Calculated properties

crystal & symmetry & case & method & remark & result \\
\hline
(010) monoclinic GeSi₃C surface & Cm, No. 8 & 5.3 Å film & PBE & - & work function 4.66 eV \\
(112̄0) trigonal GaSrSiH surface & P3m1, No. 156 & 8.4 Å film & r²SCAN & - & slab thickness between the outermost nuclei 8.651 Å \\
tin dioxide & - & film, in (001) orientation,, about 8 Å thick, with Si for the outermost Sn & PBE & - & CBM depth below vacuum 7.28 eV \\
PtSeTe & P3m1 & (11-20) surface, 7.9 Å film & PBEsol & - & work function 4.99 eV \\
Al3As2Sb & P3m1 & Be substituting for Al (next to 4 As), 8.33% Be & PBE & - & cell length a 4.108 Å; length of lattice vector c 10.26 Å; average nearest-neighbor distance at the 4-coordinate dopant site 2.340 Å; ΔV/V (per-atom volumes) -2.710 % \\
orthorhombic AlMgB₄ & Immm, No. 71 & - & LDA & doubtful: it includes the strain energy of another functional's geometry & E_form -0.14 eV atom⁻¹ \\
rhombohedral AlInZnO₄ & R3m, No. 160 & - & PBE & - & E_form -2.01 eV atom⁻¹ \\
Cd6SeSTe4 & P3 & - & PBE+D3(BJ) & - & E_form -0.52 eV atom⁻¹ \\
monoclinic Hf₃ZrO₈ & P2/m, No. 10 & - & r²SCAN & - & cell length a 4.845 Å; b 3.229 Å; length of lattice vector c 9.694 Å \\
trigonal Hf₂SSe₃ & P3m1, No. 156 & As substitutional on S (As_S), 1 in 4 & PBEsol & doubtful: it includes the strain energy of another functional's geometry & substitution energy E_sub 2.54 eV \\
Pb6SSe5 & C2/m & - & LDA & - & arithmetic mean of the Voigt and Reuss shear moduli 34.51 GPa; Young's modulus (Voigt–Reuss–Hill average) 86.85 GPa; Hill-averaged Poisson ratio 0.258 \\
orthorhombic platinum silicide & - & neutral Pt vacancy (V_Pt), under -2% of biaxial strain in the (001) plane, 32-atom cell, Pt-rich & r²SCAN & - & defect formation enthalpy ΔHf 1.28 eV \\